First-principles data

compound  symmetry  functional  bulk modulus K [GPa]
LaNiAgAl5  Imm2  r2SCAN meta-GGA  96
Pt₂YBa  P4/mmm  r2SCAN meta-GGA  73
Ni₅Co₂Hf₂  C2/m  r2SCAN meta-GGA  197
W₄Nb₅Ta  P4/mmm  r2SCAN meta-GGA  228
TaSm₃O₇  C222₁  r2SCAN meta-GGA  145
ZnTi5N6  C2/m  r2SCAN meta-GGA  279
Pt₃CoO₆  Cmmm  r²SCAN+U  221
Mo₂Ta₆Ti  C2/m  r2SCAN meta-GGA  200